Simulation summary

We ran HSE06@PBE on a sheet of Bi4Sb2Te9 (C2/m) (1 layer) and found that its electron affinity χ is 4.07 eV.